Within Boltzmann equation in r2SCAN+rVV10, with Cd's mass set to 200.6, Mg$_2$HgCdS$_4$ (magnesium mercury cadmium sulfide) in I$\bar{4}$2m (temperature: 300, mass of: Cd, mass: 200.6) is found to have an orientation-averaged phonon thermal conductivity at 300 K from the Boltzmann transport equation using r²SCAN and a modified mass for one element of 3.75 W/m-K, a phonon thermal conductivity κ$_{ph}$ in the highest-κ direction at 300 K, from the Boltzmann equation with r2SCAN and a modified mass for one element of 4.59 W/m-K, a lowest directional κ$_L$ at 300 K (r2SCAN, phonon BTE, mass of one element altered) of 2.07 W/m-K, a κ$_{lat}$ anisotropy ratio (max/min) at 300 K from the r2SCAN phonon BTE with mass substitution on a single element of 2.22, an orientationally averaged lattice thermal conductivity κ$_l$ at 300 K with monoisotopic elements and mass substitution on one species (Peierls–Boltzmann equation, r2SCAN) of 3.81 W/m-K and an average frequency-normalised phonon broadening at 300 K from Boltzmann transport in r2SCAN with a modified mass for one element of 2.12 %.
Within Boltzmann equation in r2SCAN+U, BiMg2MnO6 in P1 is found to have a κ$_C$/(κ$_P$ + κ$_C$) at T = 300 K (r2SCAN+U phonon BTE) of 4.00 % and a r2SCAN+U average phonon linewidth-to-frequency ratio at 300 K of 1.4 %.
ordered In$_{0.75}$Ga$_{1.25}$O$_3$ in Ia$\bar{3}$d was studied in r2SCAN, averaged at 300 K, over all directions, where its direction-averaged hole mass equals 8.01 m0.
Within DFT-r2SCAN, BeZnSi2As4 in I-4 is found to have a r2SCAN phonon thermal conductivity in the a direction at 300 K from Boltzmann transport theory of 40.51 W/m-K, a b-axis κ$_l$ at T = 300 K obtained by solving the BTE with the r²SCAN functional of 40.51 W/m-K, a κ$_L$ along c at 300 K (r2SCAN-BTE) of 36.37 W/m-K, a phonon MFP at 50% of cumulative κ$_L$ at 300 K from the Boltzmann transport equation with r2SCAN of 420.2 nm, a direction-averaged phonon thermal conductivity of the isotopically pure crystal at 300 K from the Boltzmann transport equation with r2SCAN of 40.94 W/m-K and a r2SCAN BTE 4ph share of heat-carrying phonon scattering at T = 300 K of 8.0 %.
Within DFT-r2SCAN, the (001) surface of InCuGeSe$_4$ in I$\bar{4}$ is found to have a surface energy σ of 0.48 J/m².
Within Boltzmann equation in r2SCAN, GaLaOSe$_2$ in Pca2$_1$ is found to have a Wigner coherence term as a fraction of the total lattice thermal conductivity at 300 K (r2SCAN, Boltzmann transport) of 4.23 %, a κ$_L$ anisotropy (max/min) at 300 K from the r²SCAN phonon BTE of 2.54, a minimum principal component of κ$_{ph}$(300 K) from the BTE at the r²SCAN level of 2.06 W/m-K, a mean relative phonon linewidth at 300 K (BTE, r2SCAN) of 1.58 % and a directionally averaged lattice thermal conductivity κ$_L$ at 300 K from the r2SCAN phonon BTE of 3.93 W/m-K.
the Sc-Mo compound Sc$_2$Mo in I4/mmm (wavelength: 633, thickness: 10) was studied in DFT-PBEsol, where its lowest plasma energy ħω_p over all polarisations equals 4.00 eV, its intermediate-to-maximum principal plasma frequency ratio equals 1, its optical reflectivity at a wavelength of 633 nm equals 52 %, its plasmonic figure of merit −ε′/ε″ at 633 nm equals 0.09, its perceptual lightness L* equals 76 and its a* equals 3.
the Y-Mg-In compound Y$_5$MgIn$_3$ in P6$_3$/mcm was studied in DFT-r2SCAN (remark: the magnetic order is undecided), where its largest site-resolved magnetic moment equals 0.17 μB, its magnetisation μ$_{0M}$ equals 0.05 T, its magnitude of the spin polarisation P at the Fermi energy equals 28 % and its ferromagnetic stabilization energy relative to the lowest competing magnetic order equals 1 meV per magnetic atom.
Within HSE06+D3, Tl$_3$NbS$_4$ (thallium niobium sulfide) in I$\bar{4}$3m is found to have a calculated E$_{gap}$ of 3.06 eV. In the lab, it shows an optical gap of 2.5 eV (optical transmittance edge).
the Ni-In-Ga compound Ni$_3$InGa$_2$ in P6/mmm was studied in DFT-r2SCAN, where its G equals 73 GPa and its elastic modulus equals 185 GPa.
MgTa$_2$N$_3$ (magnesium tantalum nitride) in P6$_3$/mcm was studied in r2SCAN with spin-orbit coupling, where its signed inversion gap at the r2SCAN level (positive if normal, negative if inverted) equals -0.28 eV.
CaSnN2 in Pna2_1 was studied in DFT-HSE06, where its total magnetic moment per atom equals 0.00 μB per atom.
InZnAsTe in R3m (temperature: 600, carriers: holes, doping: 19) was studied in phonons at Γ and the response to a field (r2SCAN+rVV10), where its zero-frequency dielectric constant ε(0) given to AMSET equals 12.9 and its effective polar optical phonon energy equals 25 meV.
Within DFT-r2SCAN, Cu$_2$SiTe$_2$Se in Cmc2$_1$ is found to have a maximum directional lattice thermal conductivity at 300 K from the Boltzmann transport equation with r2SCAN of 5.14 W/m-K.
ordered Ba$_{0.5}$Ca$_{0.5}$Cd$_2$ in P6/mmm was studied in DFT-r2SCAN, where its G equals 11 GPa and its elastic modulus equals 30 GPa.
Within DFT-r2SCAN, Mg$_3$TcN$_4$ (magnesium technetium nitride) in P$\bar{1}$ is found to have a heat of formation of -0.67 eV/atom.
Cu$_2$SiSe$_3$ in Cc (temperature: 600, bands: hse06, carriers: holes, doping: 19) was studied in strained cells' levels (r2SCAN, without spin-orbit coupling), where its deformation potential E$_{def}$ of the valence band equals 2.1 eV.
The (01-12) surface of ThSc2Co9 in R-3m was studied in DFT-r2SCAN, where its workfunction equals 3.99 eV.
La4GeTe3 in Cmmm was studied in DFT-r2SCAN, where its reflectance difference between polarizations at 633 nm equals 3 points, its mean imaginary relative permittivity ε″ due to interband transitions in the 800–2500 nm range equals 4.8, its volume-normalized absorption cross-section of a small spherical particle in water, averaged over λ = 700–1350 nm equals 13.6 μm² per μm³ and its volume-normalized absorption cross-section of a small spherical particle in water, averaged over λ = 400–700 nm equals 14.2 μm² per μm³.
Within DFT-r2SCAN, Ti$_4$CN$_3$ in R$\bar{3}$m is found to have a ρ(300 K) for 8 nm × 8 nm wire (r2SCAN, SOC-corrected where applicable) of 26.9 uOhm cm, a Drude momentum relaxation time of electrons at 300 K in r2SCAN, with any spin-orbit coupling correction included of 6.7 fs, an electrical resistivity due to phonon scattering at 77 K in the Ziman approximation, using r2SCAN with any correction for spin-orbit interaction of 1.18 uOhm cm, a plasma frequency ω$_p$ (r²SCAN, with any spin-orbit correction) of 6.33 eV, a relative increase in electron-phonon resistivity with temperature at 300 K in r²SCAN (spin-orbit correction included, if any) of 0.454 % per K and a maximum-to-minimum directional resistivity ratio from r2SCAN with any spin-orbit coupling correction of 1.21.
Within r2SCAN+rVV10, the (001) surface of CaSc2Te4 in C2/m is found to have a surface energy σ of 0.45 J/m².
Within Boltzmann equation in r2SCAN+U, CoAs$_2$O$_6$ in P$\bar{3}$1m (remark: without scattering by spins) is found to have a ratio of maximum to minimum directional lattice thermal conductivity at 300 K from the Boltzmann transport equation with r2SCAN+U of 1.92, a lattice thermal conductivity along the least conductive direction at 300 K (BTE, r2SCAN+U) of 12.42 W/m-K, an average lattice thermal conductivity at 300 K from the Boltzmann transport equation with r2SCAN+U of 20.00 W/m-K and an average lattice thermal conductivity at 300 K for a grain size of 50 nm (r2SCAN+U) of 9.8 W/m-K.
Within DFT-r2SCAN, GaGeO$_3$ in P$\bar{3}$1m is found to have a theoretical density of 5.08 g cm⁻³, an energy above the convex hull of competing phases of 44 meV atom⁻¹ and a cohesive energy of 4.87 eV/atom.
Within DFT-r2SCAN, the (401) surface of Ca-Cu compound Ca$_4$Cu in C2/m is found to have a workfunction of 2.82 eV.